Calculated properties

## NiSeO3 in Pnma, (001) surface, ending in O over 2 O, from the bulk band edges
hybrid DFT (HSE06) results
electron affinity: 2.71 eV

## NiGeO3 in R-3, (01-12) surface, ending in O over O and NiGe, from the bulk band edges
r²SCAN+U results
electron affinity: 3.42 eV

## tellurite (TeO2), (1 0 0) facet, Te-terminated, with O beneath, from the bulk band edges
hybrid DFT (HSE06) results
electron affinity: 2.37 eV

## rhombohedral scandium chloride (Sc7Cl12) in R3, (10-10) facet, Cl-terminated, with Cl, Cl, Sc (out of ScCl), Cl, Sc, Cl, ScCl and Sc beneath, from the bulk band edges
hybrid DFT (HSE06) results
electron affinity: 3.25 eV